Within PBEsol, InAlSbAs [P3m1] (remark: doubtful: the k-mesh, or the interpolation on it, may be too coarse) is found to have a polycrystalline shear modulus in the Voigt-Reuss-Hill approximation of 22.96 GPa, an E_VRH of 60.16 GPa, a C11 of 87.50 GPa, a C12 of 43.11 GPa, a C13 of 27.05 GPa and a C33 of 106.3 GPa.
Within EAM (force field), AgCo₄Pd₃ [R3̄m] is found to have a polycrystalline shear modulus in the Voigt-Reuss-Hill approximation of 60.29 GPa, an E_VRH of 163.3 GPa, a C11 of 283.8 GPa, a C12 of 144.7 GPa, a C13 of 129.4 GPa and a C33 of 303.4 GPa.